PBEsol gives Cs2CaCd2S4 (space group C2/m) a polycrystalline transverse sound velocity of 1.948 km s⁻¹ and a Debye temperature from elastic constants of 212.4 K.

PET-OMat-S (machine-learned potential) gives BaMg2AsBi (space group Cm) (Cm order with 61% unlike pairs) a polycrystalline transverse sound velocity of 2.145 km s⁻¹ and a Debye temperature from elastic constants of 224.5 K.

r2SCAN predicts that Ga5P2AsSb2 (space group I-4m2) has a polycrystalline transverse sound velocity of 2.908 km s⁻¹ and a Debye temperature from elastic constants of 333.0 K.

PBEsol gives MnGeN2 (space group P6_3/mmc) a polycrystalline transverse sound velocity of 4.068 km s⁻¹ and a Debye temperature from elastic constants of 616.5 K.

PBEsol gives Cd3P2O8 (space group P-1) a polycrystalline transverse sound velocity of 2.079 km s⁻¹ and a Debye temperature from elastic constants of 294.6 K.

PBEsol gives NbMnPd6 (space group P4/mmm) a polycrystalline transverse sound velocity of 2.881 km s⁻¹ and a Debye temperature from elastic constants of 391.4 K.

rVV10 gives C6N4 (space group Pm-3m) a polycrystalline transverse sound velocity of 10.05 km s⁻¹ and a Debye temperature from elastic constants of 1749 K.

PBEsol predicts that V3NbFe2 (space group P4/mmm) has a polycrystalline transverse sound velocity of 2.177 km s⁻¹ and a Debye temperature from elastic constants of 314.7 K.

EAM (force field) predicts that NiPd3Au3Al (space group C222) (remark: doubtful: it relaxed to a cell whose proportions differ from the given one's by over 8%) has a polycrystalline transverse sound velocity of 1.719 km s⁻¹ and a Debye temperature from elastic constants of 232.2 K.

PET-MAD-S 1.6 (machine-learned potential) predicts that Mg2Ge2P3As (space group Pm) (P1 ordered phase, 58% dissimilar pairs) has a polycrystalline transverse sound velocity of 2.888 km s⁻¹ and a Debye temperature from elastic constants of 337.6 K.

PBEsol predicts that MgCd2Zn2O5 (space group I-4m2) has a polycrystalline transverse sound velocity of 2.247 km s⁻¹ and a Debye temperature from elastic constants of 317.9 K.

PBEsol predicts that MnNi2 (space group P2_1/m) has a polycrystalline transverse sound velocity of 3.129 km s⁻¹ and a Debye temperature from elastic constants of 471.4 K.

Stillinger-Weber (force field) gives CdHg3S2TeSe (space group Imm2) (Imm2 ordered phase, 100% dissimilar pairs) a polycrystalline transverse sound velocity of 1.737 km s⁻¹ and a Debye temperature from elastic constants of 191.3 K.

PBEsol gives Zn3STe2 (space group C222) a polycrystalline transverse sound velocity of 2.292 km s⁻¹ and a Debye temperature from elastic constants of 269.8 K.

PET-OMat-S (machine-learned potential) predicts that Sc4SiPS2 (space group Cccm) has a polycrystalline transverse sound velocity of 4.219 km s⁻¹ and a Debye temperature from elastic constants of 524.0 K.

PBEsol predicts that CsKSe (space group P4/nmm) has a polycrystalline transverse sound velocity of 1.390 km s⁻¹ and a Debye temperature from elastic constants of 137.1 K.

PBEsol predicts that TiCo7 (space group P-6m2) (remark: doubtful) has a polycrystalline transverse sound velocity of 3.284 km s⁻¹ and a Debye temperature from elastic constants of 495.6 K.

PBEsol predicts that HfZrIr2Co2Tl2 (space group P-4m2) has a polycrystalline transverse sound velocity of 1.955 km s⁻¹ and a Debye temperature from elastic constants of 258.1 K.

MACE-MPA-0 (machine-learned potential) predicts that V3MoC4 (space group I4/mmm) has a polycrystalline transverse sound velocity of 5.243 km s⁻¹ and a Debye temperature from elastic constants of 824.8 K.

PBEsol gives NbMn8Co3 (space group P3m1) a polycrystalline transverse sound velocity of 3.526 km s⁻¹ and a Debye temperature from elastic constants of 526.2 K.

PBEsol gives Fe6Mn3PdNi2 (space group P4/mmm) (remark: doubtful) a polycrystalline transverse sound velocity of 3.615 km s⁻¹ and a Debye temperature from elastic constants of 537.9 K.

r2SCAN gives Mg2Co3Ga (space group R-3m) a polycrystalline transverse sound velocity of 3.404 km s⁻¹ and a Debye temperature from elastic constants of 468.0 K.

r2SCAN gives MnCu14Ge (space group P4/mmm) a polycrystalline transverse sound velocity of 2.297 km s⁻¹ and a Debye temperature from elastic constants of 337.3 K.

vdW-DF2 predicts that B4N3P (space group Amm2) has a polycrystalline transverse sound velocity of 8.535 km s⁻¹ and a Debye temperature from elastic constants of 1416 K.